r²SCAN run on CdBeO2 (space group I-42d) finished: in-plane (ab) hole effective mass = 2.1 m0, m_h* (∥ c) = 6.3 m0
r²SCAN run on monoclinic LiTl3Te2S6 (space group C2/m) finished: m*_h (13° off [10−1]) = 0.22 m0, m_h* along b = 0.50 m0, m*_h (6° off [101]) = 0.70 m0
r²SCAN run on tetragonal Na2NbPN4 (space group I-4) finished: in-plane (ab) hole effective mass = 2.2 m0, m_h* (∥ c) = 2.0 m0
r2SCAN+rVV10 run on orthorhombic Cs2MgCrS4 (space group Fddd) finished: m_h* along b = 12 m0, m_h* (∥ a) = 16 m0, m_h* (∥ c) = 22 m0
r2SCAN+rVV10 run on C6H14AgClN2O4 (space group P21/m) finished: m_h* along b = 3.5 m0, m*_h (2° off [101]) = 3.9 m0
r2SCAN+rVV10 run on monoclinic C14H17NO2 (space group P21) finished: hole effective mass m_h* at 2° from [001] = 2.5 m0, m_h* along b = 12 m0, hole mass 2° off the bc-plane normal = 45 m0
r²SCAN run on marcasite-type osmium diphosphide finished: m_h* along b = 0.66 m0, m_h* (∥ a) = 1.1 m0, m_h* (∥ c) = 1.1 m0
r²SCAN run on monoclinic Na2Zn(PO4)(OH) (space group P21/c) finished: effective mass of holes at 5° to the a-axis = 15 m0, m_h* along b = 18 m0, hole eff. mass (5° from ab-plane normal) = 24 m0
r²SCAN run on Ba8Ni6N7 (space group C2/c) finished: hole effective mass perpendicular to the ab plane = 0.79 m0, m_h* (∥ a) = 8.6 m0, m_h* along b = 18 m0
r2SCAN+rVV10 run on tetragonal Tl2ZrCl5F (space group I4mm) finished: in-plane (ab) hole effective mass = 1.2 m0, m_h* (∥ c) = 0.69 m0
r²SCAN run on Fr2Al2Sb2O7 (space group P-3m1) finished: in-plane (ab) hole effective mass = 7.1 m0
r2SCAN+U+rVV10 run on KAgMnI4 (space group I-4) finished: in-plane (ab) hole effective mass = 4.3 m0, m_h* (∥ c) = 3.1 m0
r²SCAN run on triclinic yttrium chromate(VI) (space group P-1) finished: hole effective mass at 18° from the normal to the ac plane = 3.0 m0, effective mass of holes at 18° to the a-axis = 18 m0
r2SCAN+rVV10 run on monoclinic Cs2RuI2F4 (space group C2/m) finished: m*_h (23° off [101]) = 1.5 m0, m_h* along b = 1.7 m0, m*_h (5° off [10−1]) = 8.0 m0
r²SCAN run on rhombohedral zinc selenide (space group R3m) finished: in-plane (ab) hole effective mass = 0.76 m0, m_h* (∥ c) = 1.2 m0 [experiment: ZnSe (phase not stated): hole mass 0.6 m_e (300 K, zincblende and wurtzite not distinguished); ZnSe (zincblende, F-43m): hole mass 0.6 m_e (300 K)]
r2SCAN+rVV10 run on Cs3MnZr7Cl20 (space group R-3c) finished: in-plane (ab) hole effective mass = 3.3 m0, m_h* (∥ c) = 2.6 m0